Calculated properties

We ran r2SCAN+U on Ni7GeO12 [C2] and found that its site magnetic moment (max.) is 1.68 μ_B, its saturation magnetic polarisation J_s is 0.00 T and its energy of the lowest non-ferromagnetic order relative to the ferromagnetic state is -20 meV per magnetic atom.
We ran r²SCAN on Fe₅CoNi₄ [P4/m] and found that its site magnetic moment (max.) is 2.99 μ_B, its saturation magnetic polarisation J_s is 1.97 T, its absolute spin polarisation at the Fermi level is 64 % and its energy of the lowest non-ferromagnetic order relative to the ferromagnetic state is 103 meV per magnetic atom.